{"compound": "GeSe2", "space_group": "Fdd2", "system": "(010) surface, 15.7 Å film", "method": "DFT (PBEsol)", "ionization potential [eV]": 5.83}